DFT results

Au₃NbSe₄ (#215) was studied in r²SCAN+rVV10, where its electron density-of-states effective mass equals 0.23 mₑ, its effective density of states in the conduction band at room temperature equals 2.7e+18 cm⁻³, its energy offset of the second conduction band from the first equals 1.13 eV, its hole effective mass equals 0.58 mₑ, its density-of-states mass md* for holes equals 1.2 mₑ and its effective density of states for holes at room temperature equals 3.5e+19 cm⁻³. BaSrMgBi2 (Cmc21) was studied in r²SCAN+rVV10, where its electron density-of-states effective mass equals 0.39 mₑ, its effective density of states in the conduction band at room temperature equals 6.2e+18 cm⁻³, its energy offset of the second conduction band from the first equals 0.87 eV, its hole effective mass equals 0.33 mₑ, its density-of-states mass md* for holes equals 0.48 mₑ and its effective density of states for holes at room temperature equals 8.4e+18 cm⁻³. Na₂Y₂HfS₆ (#12) was studied in r2SCAN, where its electron density-of-states effective mass equals 1.3 mₑ, its effective density of states in the conduction band at room temperature equals 3.9e+19 cm⁻³, its energy offset of the second conduction band from the first equals 0.33 eV, its hole effective mass equals 0.84 mₑ, its density-of-states mass md* for holes equals 1.7 mₑ and its effective density of states for holes at room temperature equals 5.5e+19 cm⁻³. orthorhombic thallium mononitrate was studied in r2SCAN, where its electron density-of-states effective mass equals 6.9 mₑ, its effective density of states in the conduction band at room temperature equals 4.5e+20 cm⁻³, its energy offset of the second conduction band from the first equals 0.00 eV, its hole effective mass equals 3.8 mₑ, its density-of-states mass md* for holes equals 4.1 mₑ and its effective density of states for holes at room temperature equals 2.1e+20 cm⁻³.